triclinic ordered GeSe₀.₈₇₅S₀.₁₂₅ (No. 2) was studied in r2SCAN+rVV10, where its ΔE_hull equals 30 meV atom⁻¹, its cohesive energy equals 3.62 eV/atom and its crystallographic density Dx equals 5.18 g/cm^3.
Within r2SCAN, the (010) surface of Ca2SiO3(OH)2 (Pbca) (ending in CaO2 over CaO, from the bulk band edges) is found to have a CBM depth below vacuum of 0.79 eV.
A vacant silicon site in orthorhombic N₈Si₆Sr (No. 44) (Wyckoff position 4d (0, 0.37, 0.49)) was studied in r2SCAN with HSE06 band edges, where its zero-phonon transition energy for electron capture by the q = -1 defect equals 2.66 eV, its Franck–Condon relaxation energy on electron trapping by the -1 charge state equals 0.82 eV, its avg. phonon energy (e⁻ capture at q = -1) equals 87 meV, its lower limit of the Huang-Rhys parameter for electron capture at q = -1 equals 9.5, its classical NMP barrier (e⁻ capture, initial charge state -1) equals 1.02 eV and its Eem (radiative e⁻ capture, initial charge -1) equals 1.83 eV.
The (101̄0) surface plane of D019 Fe₃Ga (FeGa-terminated, with 2 Fe beneath) was studied in r2SCAN, where its tensile surface stress τ averaged over in-plane directions equals 1.4 N/m.
The (111) surface of Ca2Pt6B (Fm-3m) (ending in CaPt3 over B) was studied in r2SCAN, where its change in distance of the outermost Ca atoms from the slab midplane on relaxation equals 0.38 Å and its change in distance of the outermost Pt atoms from the slab midplane on relaxation equals -0.11 Å.
Within PBE0, W on Hf's site in HfO2 (Pca21) (remark: some electrons of W_Hf(-6) may be the host's own; W_Hf(-6) may not be converged; the host may rearrange around W_Hf(-6)) is found to have a metastable E(5-/6-) - E_VBM of 6.18 eV.
An interstitial tantalum atom in zinc-blende Ge₀.₅Si₀.₅ (optimal growth conditions for forming the defect) was studied in r2SCAN with HSE06 band edges, where its formation energy at the VBM for charge state +3 equals 4.83 eV, its formation energy at the VBM for charge state +2 equals 4.15 eV, its formation energy at the VBM for charge state +1 equals 4.28 eV, its formation energy at the VBM for charge state 0 equals 4.86 eV and its formation energy at the VBM for charge state -1 equals 5.80 eV.
Cadmium on the nitrogen site in rhombohedral cadmium cyanamide (No. 166) (at the chemical potentials of the host's decomposition phases) was studied in r2SCAN with HSE06 band edges (remark: further charges may be stable), where its formation energy at the VBM for charge state -3 equals 13.88 eV.